DFT results

crystal	case	functional	remark	result
bare TiO2-terminated tetragonal SrTiO3(001) after adsorption of 7.4 HCl per nm²	reaction HCl(g) → HCl(surface, split or whole), lateral cell area of 1.21 nm²	RPBE//r2SCAN+rVV10	not checked against measurements; a rebuilt layer, which a real surface needn't reach	mean ΔE_rxn from zero up to this coverage -0.96 eV; mean ΔE_rxn from 5.0 nm⁻² up to this coverage -0.86 eV
adsorbate-free AlN(10-10)	ordered monolayer of the thiol C11H25NS (R-SH → RS* + H*, R = 11-aminoundecyl, H* on a surface anion), surface density 4.32 molecules per nm², 2 in each cell	BEEF-vdW on rev-vdW-DF2 geometries	this kind of calculation missed its lab check; such changes were mostly too negative	work function change upon coating (vacuum level shift, no band bending) -0.45 eV
amorphous Ga-Zn oxide (Ga:Zn = 1:2)	O atom (neighbours Ga at 1.88 Å (which has 3 O), Zn at 1.95 Å (4 O), Zn at 2.01 Å (4 O), Zn at 2.17 Å (4 O); 3.53 Å from the defect) at an O vacancy holding one H (charge 0; as H on metal; the missing O was bonded to 2 Ga and 1 Zn; nearest metals Zn at 1.6 Å, Ga at 1.9 Å, Ga at 2.1 Å, Zn at 3.1 Å and Zn at 3.5 Å)	r²SCAN	not checked against measurements; a learned potential made the glass; this form is never the stable one in HSE06	one-third of the trace of the ¹⁷O hyperfine tensor -56.1 MHz; smallest-magnitude principal value of the ¹⁷O hyperfine tensor -40.9 MHz; intermediate-magnitude ¹⁷O A-tensor principal component -41.1 MHz; principal ¹⁷O hyperfine coupling constant of largest magnitude -86.5 MHz
amorphous In-Ga-Zn-O (In:Ga:Zn = 1:4:1)	O atom (bonded to 1 In and 2 Ga; 2.85 Å from the defect) at interstitial H (charge -1; as a hydroxyl; nearest metals Ga at 2.4 Å, Zn at 2.5 Å, Ga at 2.8 Å, In at 2.8 Å and Zn at 3.0 Å)	HSE06 on r2SCAN geometries	such values missed their lab check; a learned potential made the glass; metals trap two of the electrons, and in HSE06 such forms are almost never as stable as charge +1	nuclear quadrupole coupling constant C_Q of ¹⁷O 5.90 MHz